W2C (tungsten semicarbide) (P-31m), rhodium impurity atoms dissolved, rich limits from the elemental reference phases or the onset of spontaneous vacancy formation, neglecting secondary compound phases by r2SCAN (remark: not checked against measurements) => W-rich equilibrium activation enthalpy of interstitial diffusion, with its most stable site as the zero of energy 4.92 eV, C-rich equilibrium activation enthalpy of interstitial diffusion, with its most stable site as the zero of energy 4.96 eV
Ni2Si (dinickel silicide) (Pnma), gallium impurity atoms dissolved, rich limits from the elemental reference phases or the onset of spontaneous vacancy formation, neglecting secondary compound phases by r2SCAN (remark: not checked against measurements; this route is in doubt) => Ni-rich equilibrium activation enthalpy of interstitial diffusion, with its most stable site as the zero of energy 6.02 eV, Si-rich equilibrium activation enthalpy of interstitial diffusion, with its most stable site as the zero of energy 4.44 eV
MoP (molybdenum phosphide) (P-6m2), cadmium impurity atoms dissolved, rich limits from the elemental reference phases or the onset of spontaneous vacancy formation, neglecting secondary compound phases by r2SCAN (remark: not checked against measurements) => Mo-rich equilibrium activation enthalpy of interstitial diffusion, with its most stable site as the zero of energy 6.60 eV, P-rich equilibrium activation enthalpy of interstitial diffusion, with its most stable site as the zero of energy 6.94 eV
Nb (Im-3m), dissolved Li by optB86b-vdW on r2SCAN geometries (remark: the same calculation in r2SCAN missed its lab check; this route is in doubt) => equilibrium interstitial diffusion activation energy Q, measured from its lowest-energy site 2.17 eV
TiSi2 (titanium disilicide) (Fddd), rhenium impurity atoms dissolved, rich limits from the elemental reference phases or the onset of spontaneous vacancy formation, neglecting secondary compound phases by RPBE on r2SCAN geometries (remark: not checked against measurements) => Ti-rich equilibrium activation enthalpy of interstitial diffusion, with its most stable site as the zero of energy 3.22 eV, Si-rich equilibrium activation enthalpy of interstitial diffusion, with its most stable site as the zero of energy 4.76 eV
HfC (hafnium monocarbide) (Fm-3m), osmium impurity atoms dissolved, rich limits from the elemental reference phases or the onset of spontaneous vacancy formation, neglecting secondary compound phases by PBEsol on r2SCAN geometries (remark: not checked against measurements) => Hf-rich equilibrium activation enthalpy of interstitial diffusion, with its most stable site as the zero of energy 7.08 eV, C-rich equilibrium activation enthalpy of interstitial diffusion, with its most stable site as the zero of energy 8.30 eV
TaN (P-62m), dissolved Al, rich limits set by the pure elements or spontaneous vacancies, ignoring other compounds by r2SCAN (remark: not checked against measurements; may not be converged with the cell's size; this route is in doubt) => Ta-rich equilibrium activation enthalpy of interstitial diffusion, with its most stable site as the zero of energy 8.73 eV, N-rich equilibrium activation enthalpy of interstitial diffusion, with its most stable site as the zero of energy 11.43 eV
ZrN (zirconium mononitride) (Fm-3m), beryllium impurity atoms dissolved, rich limits from the elemental reference phases or the onset of spontaneous vacancy formation, neglecting secondary compound phases by optB86b-vdW on r2SCAN geometries (remark: not checked against measurements) => Zr-rich equilibrium activation enthalpy of interstitial diffusion, with its most stable site as the zero of energy 4.29 eV, N-rich equilibrium activation enthalpy of interstitial diffusion, with its most stable site as the zero of energy 5.85 eV